Computed values

Rb2PdO2 (Immm) by r²SCAN shifted to the HSE06 gap => refractive index along the a axis at 589 nm 2.24, refractive index at 589 nm for light polarized along b 2.04, index of refraction for c-polarized light (589 nm) 1.92
C12H11N3 (P2_1) by r²SCAN+rVV10 shifted to the HSE06 gap => n(589 nm) nearly ⊥ ab 1.92, RI at 589 nm (vibration direction 4° from a) 2.09, refractive index at 589 nm for light polarized along b 2.22
CdBeTe2 (Pmc2_1) by r²SCAN+rVV10 shifted to the HSE06 gap => refractive index along the a axis at 589 nm 2.84, refractive index at 589 nm for light polarized along b 2.92, index of refraction for c-polarized light (589 nm) 2.92
Pm2TbIn3Se6 (C2/m) by r²SCAN+rVV10 shifted to the HSE06 gap => refractive index along the a axis at 589 nm 3.29, refractive index at 589 nm for light polarized along b 3.29, refractive index at 589 nm normal to the ab plane 3.66
CsNaFe2Br8 (P-1) by r²SCAN+U+rVV10 shifted to the HSE06 gap => RI at 589 nm (vibration direction 16° from a) 1.90, index of refraction at 589 nm for light polarized almost perpendicular to the ac-plane 1.92, n at 589 nm along the indicatrix axis 26° from the crystallographic c axis 1.94
Cu4HfTe4 (I-42m) by r²SCAN+rVV10 shifted to the HSE06 gap => RI at 589 nm (polarization ⊥ c) 3.55, index of refraction for c-polarized light (589 nm) 3.58
Na2MnP2O7 (P-1) by r²SCAN+U shifted to the HSE06 gap => n at 589 nm along the indicatrix axis 28° from the crystallographic c axis 1.60, principal refractive index at 589 nm (42° from b) 1.61, RI at 589 nm (vibration direction 23° from a) 1.62
ZnBeSe2 (Pna21) by r²SCAN shifted to the HSE06 gap => refractive index along the a axis at 589 nm 2.50, refractive index at 589 nm for light polarized along b 2.52, index of refraction for c-polarized light (589 nm) 2.54
Ba3Pb2(BO3)3Cl (C222_1) by r²SCAN shifted to the HSE06 gap + SOC => refractive index along the a axis at 589 nm 1.96, refractive index at 589 nm for light polarized along b 1.96, index of refraction for c-polarized light (589 nm) 1.95
EuHBr (P4/nmm) by r²SCAN shifted to the HSE06 gap => RI at 589 nm (polarization ⊥ c) 2.18, index of refraction for c-polarized light (589 nm) 2.13
CsCoScSe3 (Cmcm) by r²SCAN+rVV10 shifted to the HSE06 gap => refractive index along the a axis at 589 nm 3.39, refractive index at 589 nm for light polarized along b 2.36, index of refraction for c-polarized light (589 nm) 3.10
BaSr2OsO6(O2) (P2/m) by r²SCAN shifted to the HSE06 gap => n(589 nm) nearly ⊥ ab 2.50, refractive index at 589 nm for light polarized along b 2.45, RI at 589 nm (vibration direction 3° from a) 2.97
SrBi2S4 (Cmcm) by r²SCAN+rVV10 shifted to the HSE06 gap => refractive index along the a axis at 589 nm 4.17, refractive index at 589 nm for light polarized along b 3.67, index of refraction for c-polarized light (589 nm) 3.54
C16H28Co2N2O22P4 (P-1) by r²SCAN+rVV10 shifted to the HSE06 gap => principal refractive index at 589 nm (42° from b) 1.53, n at 589 nm along the indicatrix axis 40° from the crystallographic c axis 1.71, RI at 589 nm (vibration direction 37° from a) 1.73
Li2BrCl (P3m1) by r²SCAN shifted to the HSE06 gap => RI at 589 nm (polarization ⊥ c) 1.64, index of refraction for c-polarized light (589 nm) 1.65
Na2HgF6 (Pnnm) by r²SCAN shifted to the HSE06 gap => refractive index along the a axis at 589 nm 1.73, refractive index at 589 nm for light polarized along b 1.90, index of refraction for c-polarized light (589 nm) 1.84